DFT results

Mo(110), with half a layer of O in threefold hollows (2×1), C atom (bonded to 2 F and C, and to Mo of the surface; one of 2 alike) of intact adsorbed hexafluorobutadiene, coverage 0.89 per nm² / r²SCAN+rVV10 (remark: a bond of the surface opens) / shortest bond length C-F 1.37 Å / longest bond length C-F 1.44 Å / bond length C-C 1.49 Å / bond length C-Mo (to the surface) 2.23 Å / height above the adsorbate-free surface's top heavy atom 1.1 Å
pristine NiAl(110), C atom (bonded to 3 F and C) of intact adsorbed CF3COOH, at a coverage of 1.08/nm² / r²SCAN+rVV10 / shortest bond length C-F 1.34 Å / longest bond length C-F 1.35 Å / bond length C-C 1.53 Å / height above the adsorbate-free surface's top heavy atom 2.9 Å
am-Al₂O₃ with a surface OH concentration of 7.2 per nm², C atom (in C2F3O2; bonded to 3 F and C) of reacted CF3COOH (split into C2F3O2 (on Al) and H (on O)), at a coverage of 0.90/nm² / r²SCAN+rVV10 (remark: one small patch, and a learned potential made the glass; the surface is metastable, as it has a lower form; other products may be lower) / shortest bond length C-F 1.33 Å / longest bond length C-F 1.35 Å / bond length C-C 1.55 Å / height above the adsorbate-free surface's top heavy atom 1.6 Å
amorphous Si₃N₄ slab terminated by NH₂ (4.3 nm⁻²) and NH (4.3 nm⁻²), C atom (in C5HF6O2, which has no bond to the surface; bonded to 3 F and C; one of 2 alike) of reacted hexafluoroacetylacetone (enol) (split into C5HF6O2 (with no bond to the surface) and H (on N)), at a coverage of 0.86/nm² / r²SCAN+rVV10 (remark: one small patch, and a learned potential made the glass; the surface is metastable, as it has a lower form; other products may be lower) / shortest bond length C-F 1.34 Å / longest bond length C-F 1.36 Å / bond length C-C 1.55 Å / height above the adsorbate-free surface's top heavy atom 2.1 Å
am-SiO₂ with a surface OH concentration of 4.1 per nm², C atom (in a molecule with no bond to the surface; bonded to 3 F and C) of intact adsorbed CF3COOH, at a coverage of 0.69/nm² / r²SCAN+rVV10 (remark: one small patch, and a learned potential made the glass; the surface is metastable, as it has a lower form) / shortest bond length C-F 1.33 Å / longest bond length C-F 1.34 Å / bond length C-C 1.55 Å / height above the adsorbate-free surface's top heavy atom -1.0 Å
am-InGaZnO₄ with a surface OH concentration of 6.9 per nm², C atom (bonded to 2 F, and to O and Ga of the surface) of intact adsorbed CF2, at a coverage of 0.86/nm² / r²SCAN+rVV10 (remark: one small patch, and a learned potential made the glass; the surface is metastable, as it has a lower form; a bond of the surface opens) / shortest bond length C-F 1.38 Å / longest bond length C-F 1.40 Å / bond length C-O (to the surface) 1.38 Å / bond length C-Ga (to the surface) 2.01 Å / height above the adsorbate-free surface's top heavy atom 0.4 Å
clean cubic TaN(100) in a distorted geometry, C atom (in C4F6; bonded to 2 F and 2 C; one of 2 alike) of reacted octafluorocyclobutane (split into C4F6 (on Ta) and 2 × F (on Ta)), at a coverage of 0.65/nm² / r²SCAN+rVV10 (remark: the thin slab distorts; the surface is metastable, as it has a lower form; other products may be lower) / shortest bond length C-F 1.34 Å / longest bond length C-F 1.39 Å / shortest bond length C-C 1.49 Å / longest bond length C-C 1.57 Å / height above the adsorbate-free surface's top heavy atom 2.9 Å
Si0.5Ge0.5(100)-(2×1), with one H on each dimer atom, C atom (in C2H2F3O2; bonded to 3 F and C) of reacted CF3COOH (turned into C2H2F3O2 (with H from the slab, on Si)), coverage 0.82 per nm² / r²SCAN+rVV10 (remark: one random arrangement of the alloy; other products may be lower) / shortest bond length C-F 1.34 Å / longest bond length C-F 1.35 Å / bond length C-C 1.53 Å / height above the adsorbate-free surface's top heavy atom 3.4 Å